Computed values

Compound; Space group; Case; Method; Remark; Result; experimental value
Ti2Zr2Se5Te3; P1, #1; Bi substituting for Te (Bi_Te) (site 2 of 3), 1-in-9 replacement; rVV10; -; substitution energy 1.24 eV; -
γ-WO3; -; -; DD-r2SCANH; -; "calculated widest gap near the Fermi level 3.162 eV; calculated gap between filled and empty levels 3.162 eV"; band gap = 2.7 eV
NbFeGe2; P4/nmm, #129; vanadium substituting for Nb, 1-in-8 replacement; r2SCAN+rVV10; doubtful: it includes the strain energy of another functional's geometry; substitution energy 0.72 eV; -
SnCuCa; P4/nmm, #129; (100) face, slab thickness = 6.7 Å; hybrid DFT (HSE06); doubtful: it includes the strain energy of another functional's geometry; surface energy 0.87 J/m²; -
Sc4AgCu2Al; R-3m; neutral Cu-on-Ag antisite, 32-atom cell; DFT (r2SCAN); -; "mean outward shift of the defect site's first shell of neighbours -0.074 Å; largest shift of a host atom 0.077 Å"; -
AuCo4Ti; F-43m, #216; Ag substituting for Au (Ag_Au), 1-in-4 replacement; DFT (r2SCAN); doubtful; "density of states within about 0.4 eV of the Fermi level 0.937 states/eV per atom; spin polarisation near the Fermi level -52.39 %; net spin moment of the cell 22.63 μB; largest spin moment on one atom 1.773 μB"; -
chalcopyrite SnZnP2; -; Ta substituting for Sn (Ta_Sn), 1-in-8 replacement; M06-2X; doubtful; calculated widest gap near the Fermi level 3.067 eV; undoped SnZnP2 (I-42d): band gap = 1.66 eV
Cu2CaSrAs2; P-3m1, #164; -; SevenNet-0 (machine-learned potential); -; bulk modulus 59 GPa; -
AlCuTi; P-6m2, #187; -; hybrid DFT (HSE06); -; density of states within about 0.4 eV of the Fermi level 0.529 states/eV per atom; -
Rb2TiF5; P4/mmm; Ru substituting for Ti, 1 in 4; DFT (r2SCAN); -; "density of states within about 0.4 eV of the Fermi level 0.264 states/eV per atom; spin polarisation near the Fermi level 82.42 %; net spin moment of the cell 2 μB; largest spin moment on one atom 0.638 μB"; -
Sn2Zn2CaSr; P3m1, #156; Ba substituting for Sr (Ba_Sr), 1-in-4 replacement; rev-vdW-DF2; -; density of states within about 0.4 eV of the Fermi level 0.205 states/eV per atom; -
Ni4Pt4Co; I4/mmm, #139; (100) face, slab thickness = 7.9 Å; HISS; doubtful: it includes the strain energy of another functional's geometry; surface energy 1.73 J/m²; -
AuKBr3; -; (100)-oriented slab, about 11 Å thick, orientation given in the ordered crystal's axes, with iodine in place of the outermost bromine; HISS; -; ionization energy 6.17 eV; -
AlInV4C2; P-6m2, #187; -; DFT (r2SCAN); -; density of states within about 0.4 eV of the Fermi level 0.602 states/eV per atom; -
Sn4S4Se3Te; Cm, #8; In substituting for Sn (In_Sn) (site 3 of 3), 1-in-8 replacement; DFT (LDA); -; substitution energy 0.08 eV; -
RuCd11Te12; C2, #5; -; DFT (r2SCAN); -; largest spin moment on one atom 1.418 μB; -
Ti3Ge; Pm-3n; neutral Ge vacancy, 32-atom cell; DFT (r2SCAN); -; "mean outward shift of the defect site's first shell of neighbours 0.028 Å; largest shift of a host atom 0.047 Å"; -
Nb2CSb; R-3m, #166; (11-20) face, slab thickness = 8.2 Å; hybrid DFT (HSE06); -; density of states within about 0.2 eV of the Fermi level 0.545 states/eV per atom; -
Pt8W3Mo; C2/m, #12; -; DFT (r2SCAN); -; volume 15.2 Å³ per atom; -
Sn2AuPd8; Immm, #71; (001) face, slab thickness = 12.0 Å; DFT (r2SCAN); -; density of states within about 0.2 eV of the Fermi level 0.441 states/eV per atom; -
MgSeO4; I-4, #82; (100) face, slab thickness = 13.5 Å; N12-SX; -; ionization energy 9.84 eV; -
CoIr9Ti2; P4/mmm, #123; Ru substituting for Ir (Ru_Ir) (site 1 of 4), 1-in-36 replacement; DFT (r2SCAN); not the ground state; "density of states within about 0.4 eV of the Fermi level 0.746 states/eV per atom; spin polarisation near the Fermi level 3.28 %; net spin moment of the cell 11.75 μB; largest spin moment on one atom 2.007 μB"; -
BeSrF4; P21/c, #14; -; hybrid DFT (HSE06); -; "lattice constant a 5.421 Å; lattice constant b 8.201 Å; lattice constant c 8.605 Å"; -
NaKRbSb; P-3m1, #164; -; DFT (PBEsol); -; electron effective mass 0.11 electron masses; -
Pd5MnMg4; P4/mmm, #123; (110) face, slab thickness = 6.4 Å; DFT (r2SCAN); not the ground state; magnetic moment 0.44 μB per atom; -
Nb2PdS6; C2/m; -; optB88-vdW; doubtful: it includes the strain energy of another functional's geometry; formation energy -1.00 eV per atom; -
BaAgBi; P63/mmc; Ca substituting for Ba, 1 in 8; DFT (r2SCAN); -; "lattice constant a 4.965 Å; lattice constant c 9.202 Å; mean distance from the doped site to its 12 nearest neighbours 3.615 Å; change in volume per atom -2.129 %"; -
CdNa2Br4; Cmmm, #65; -; PET-OMAD-S (machine-learned potential); -; formation energy -1.37 eV per atom; -
Cd5Hg2Te7; Cm; Se substituting for Te (site 3 of 7), 1 in 21; DFT (r2SCAN); -; substitution energy -0.24 eV; -
Sn6Ni4Ca; I-42m, #121; (001) face, slab thickness = 9.4 Å; hybrid DFT (HSE06); -; density of states within about 0.2 eV of the Fermi level 0.344 states/eV per atom; -
SrPt2GaGe; P4/nmm; neutral Sr vacancy, 30-atom cell; HISS; -; density of states within about 0.4 eV of the Fermi level 0.450 states/eV per atom; -
Cd3SSeTe; Cc, #9; Bi substituting for Te (Bi_Te), 1-in-6 replacement; DFT (r2SCAN); doubtful; "net spin moment of the cell 0.333 μB; largest spin moment on one atom 0.102 μB"; -